Computed values

With GGA-PBE, we obtain for hexagonal MnNiGe (-3% biaxial strain in the (0001) plane, other dimensions held) a density of states within about 0.2 eV of the Fermi energy of 0.590 states/eV per atom, a spin polarization near EF of -5.04 %, a max. atomic spin moment ms of 2.605 μB, a strain energy per atom of 27.86 meV/atom and an average in-plane stress (σxx + σyy)/2 (tensile > 0) of -13.11 GPa.